DFT results

At the r2SCAN+rVV10 level, a surface O atom (bonded to 3 Mo, and to Hf of the adsorbate; 0.2 Å above the adsorbate-free surface's top heavy atom; one of 2 alike) beside intact adsorbed HfI4 on Mo(110)-(2×1) with 0.5 ML of O in threefold hollow sites (θ = 0.89 nm⁻²) shows an O-Mo bond length (min) of 2.04 Å, a d_max(O–Mo) of 2.24 Å and a distance from surface O to the bonded Hf atom of the adsorbate of 2.01 Å.